Computed values

Formula & Symmetry & System & Method & MLIP-BTE ⟨κ_lat⟩ at 300 K [W/m·K] & Lattice thermal conductivity along the most conductive direction at 300 K from the Boltzmann transport equation with a machine-learned potential [W/m·K] & Lattice thermal conductivity along the least conductive direction at 300 K (BTE, machine-learned potential) [W/m·K] & max-to-min anisotropy ratio of the phonon thermal conductivity at 300 K from BTE calculations with a machine-learned force field & MLIP-BTE average κ_lat at 300 K with no isotope scattering [W/m·K] & Phonon ⟨Γ/ω⟩ at 300 K (MLIP, BTE) [%] \\
\hline
ZnLa₂O₂I₄ & P4̄m2, no. 115 & temperature: 300 & Boltzmann equation in PET-MAD, on a structure that the potential relaxed and DFT didn't & 2.84 & 4.18 & 0.14 & 29.25 & 2.85 & 2.0 \\
sodium copper phosphide Na₂CuP & Cmcm, no. 63 & temperature: 300 & Boltzmann equation in PET-MAD (on a structure that the potential relaxed and DFT didn't) & 2.90 & 3.90 & 2.40 & 1.60 & 2.90 & 2.5 \\
Ga₂GeAs₂ & Cm, no. 8 & temperature: 300, grain: 50 & Boltzmann equation in PET-MAD, on a structure that the potential relaxed and DFT didn't & 28.61 & 30.96 & 26.31 & 1.18 & 29.43 & 0.6 \\
barium platinum selenide BaPt₃Se₄ & P4/m, no. 83 & temperature: 300 & Boltzmann equation in PET-MAD, on a structure that the potential relaxed and DFT didn't & 6.41 & 11.14 & 4.04 & 2.76 & 6.54 & 0.7 \\